Calculated properties

formula	system	method	remark	⁶⁷Zn electric quadrupole coupling e²qQ/h [MHz]	local spin population from Voronoi analysis [electrons]
zincite (ZnO)	Ir(Zn), charge +2, spin 1/2, about Cs symmetry, nucleus: Zn with 4 O at 1.94 to 2.01 Å, 3.5 Å from the atom with the most spin, mean of 2 alike	PBEsol on HSE06 geometries	sensitive to the k-mesh	20.5	0.019
tetragonal rutile SnO2	Zn(Sn), charge -1, spin 1/2, about Cs symmetry, nucleus: Zn with 6 O at 2.01 to 2.28 Å, part of the defect, 2.28 Å from the atom with the most spin	PBEsol on HSE06 geometries	-	8.60	-0.004